First-principles data

| crystal | symmetry | lab value | method | remark | E$_{f}$ [eV/atom] |
|---|---|---|---|---|---|
| HfSe3 | P21/m | - | r2SCAN+D3(BJ) | - | -1.18 |
| Tb2Co2Al | Immm | - | DFT-r2SCAN | doubtful: it includes the strain energy of another functional's geometry | -0.26 |
| cubic Zn$_{2}$IrTi | F$\bar{4}$3m | - | DFT-r2SCAN | - | -0.47 |
| Nb2RuAl3 | P63/mmc | - | r2SCAN+SOC | doubtful: it includes the strain energy of another functional's geometry | -0.54 |
| triclinic Si$_{4}$AsN$_{3}$O$_{2}$ | P1 | - | DFT-PBEsol | - | -1.33 |
| BaAu2Ga2 | I4/mmm | - | DFT-PBEsol | - | -0.58 |
| Zr4AlAs | P4/mcc | - | OFR2 | doubtful: it includes the strain energy of another functional's geometry | -0.68 |
| In7As3Sb4 | R3m | - | PET-OMat-S (machine-learned potential) | - | -0.14 |
| monoclinic Pt$_{3}$CoPd$_{4}$Fe | Cm | - | MACE-MPA-0 (machine-learned potential) | - | -0.07 |
| monoclinic W$_{4}$SeS$_{2}$Te$_{5}$ | Cm | - | PET-OMat-S (machine-learned potential) | doubtful: it includes the strain energy of another functional's geometry | -0.29 |
| monoclinic Ni$_{3}$Ge$_{4}$ | C2/m | - | DFT-PBEsol | - | -0.31 |
| rhombohedral Zn$_{3}$Cd$_{2}$S$_{3}$Se$_{2}$ | R3m | - | r2SCAN+D3(BJ) | doubtful: it includes the strain energy of another functional's geometry | -0.84 |
| ZrTi6Sn2Si2 | R3m | - | DFT (LDA) | doubtful: it includes the strain energy of another functional's geometry | -0.53 |
| orthorhombic AlGaAsSb | Pmm2 | - | r2SCAN+rVV10+SOC | doubtful: it includes the strain energy of another functional's geometry | -0.35 |
| tetragonal TaCu$_{2}$LiSe$_{4}$ | P$\bar{4}$2m | - | SevenNet-0 (machine-learned potential) | - | -0.70 |
| triclinic NbTaGa$_{2}$Sr$_{2}$O$_{10}$ | P$\bar{1}$ | - | DFT-HSE06 | - | -2.79 |
| tetragonal CuMgBa | P4/nmm | - | DFT-PBEsol | - | -0.01 |
| tetragonal CdTe | P4$_{2}$/mnm | CdTe (zincblende, F-43m): formation enthalpy -22.1 kcal/mol | DFT-r2SCAN | - | -0.52 |
| tetragonal InAu$_{2}$Ni | I4/mmm | - | SevenNet-l3i5 (machine-learned potential) | - | -0.10 |
| HfIrCoIn | F-43m | - | DFT (LDA) | doubtful: it includes the strain energy of another functional's geometry | -0.51 |
| tetragonal VTi$_{4}$N$_{4}$ | I4/m | - | DFT-PBEsol | - | -1.72 |
| tetragonal Cu$_{8}$Cr | I4/mmm | - | DFT-r2SCAN | - | 0.07 |
| MgAg2SiTe3S | Cm, monoclinic | - | DFT-PBEsol | - | -0.31 |
| Pt5In2Ga | Pbam | - | DFT-r2SCAN | - | -0.54 |
| monoclinic Hg$_{2}$Cd$_{3}$S$_{2}$Te$_{3}$ | Cm | - | MS1 | doubtful: it includes the strain energy of another functional's geometry | -0.36 |
| tetragonal AuPtMg$_{2}$Ba | I4mm | - | DFT-HSE06 | doubtful: it includes the strain energy of another functional's geometry | -0.71 |
| Mn2Rh3Si | Cmmm | - | MACE-MPA-0 (machine-learned potential) | - | -0.48 |
| InMnF3 | Ama2 | - | r2SCAN+rVV10 | not the ground state; doubtful: it relaxed to a cell whose proportions differ from the given one's by over 8% | -2.37 |
| orthorhombic SrPb$_{2}$BaO$_{4}$ | Cmmm | - | MACE-MPA-0 (machine-learned potential) | - | -1.92 |
| orthorhombic Pd$_{6}$Pt$_{2}$V | Fmmm | - | DFT-HSE06 | doubtful: it includes the strain energy of another functional's geometry | -0.26 |
| tetragonal CoFeSrSi$_{2}$ | I$\bar{4}$m2 | - | DFT-PBEsol | - | -0.52 |
| orthorhombic Co$_{3}$NbTi$_{2}$ | Imma | - | PET-OMat-S (machine-learned potential) | - | -0.31 |